Simulation summary

With r2SCAN, we obtain for Ba2Ag3In2 [Cmcm, orthorhombic] a states at the Fermi level per eV per atom of its element (Ba 5d) of 0.70, a states at the Fermi level per eV per atom of its element (Ag 4d) of 0.036, a states at the Fermi level per eV per atom of its element (In 5s) of 0.055 and a states at the Fermi level per eV per atom of its element (In 5p) of 0.54.
Calculations on Pd8In2Te [P4/mmm, tetragonal] with r2SCAN yield a mean Bader basin volume (Pd) of 17.0 Å³, a mean Bader basin volume (In) of 14.7 Å³ and a mean Bader basin volume (Te) of 20.4 Å³.
With r2SCAN, we obtain for Ti3AgZn4 [Pmmm, orthorhombic] (remark: metallic, and in good metals electrons carry most of the heat) a bulk over shear modulus of 3.04, a longitudinal sound speed of 4.82 km/s, a transverse sound speed of 2.30 km/s, a mean sound speed of 2.59 km/s, a Debye temperature of 309 K and a minimum lattice thermal conductivity of 0.84 W/(m K).
With r2SCAN, we obtain for BaAg6Zn6 [Immm, orthorhombic] a resistivity times mean free path along worst axis of 14.9 ×10⁻¹⁶ Ω m².